First-principles data

ordered FeSi₄As₁.₅P₂.₅ (P1) by hybrid DFT (HSE06) -> mixing energy relative to FeSi₄P₄ and FeSi₄As₄ in the P1 structure 9.765 meV atom⁻¹